Rh2Al9, (001) surface slab, ~9 Å thick, outermost Al replaced by Ru by PBEsol -> work function φ 4.4 eV
RbKCl2 (P4/mmm) by PBE+D3 -> calculated min. direct gap 4.879 eV
Sn3SiGe4 (P-43m) by PW91 -> mean density of states in a window of roughly ±0.4 eV centred on E_F 0.069 states/eV per atom, energy of mixing ΔE_mix (reference states: SiGe and SnGe, both in space group F-43m) 30.44 meV per atom
TaWS4 (P-3m1), Nb_Ta defect, sublattice concentration 1/6 by PBE (remark: doubtful) -> mean density of states in a window of roughly ±0.4 eV centred on E_F 0.321 states/eV per atom
zirconium oxysulfide(001) slab (P2_13), 11.4 Å thick layer by HSE06@PBE -> electron affinity 2.2 eV
Ga3AlP2As2(11-20) slab (R3m), 7.9 Å thick layer by LDA (remark: doubtful: it includes the strain energy of another functional's geometry) -> γ_surf 0.9 J m-2
Cd4Hg2S3Se3 (P3m1), Hg_Cd^0 defect (site 2 of 4), vs. pure elements, 36 atoms/cell by r2SCAN -> formation energy E_f 1.1 eV
HfSSe, P_S defect in a sheet, 8.33% P substitution by PBEsol -> work function φ 5.6 eV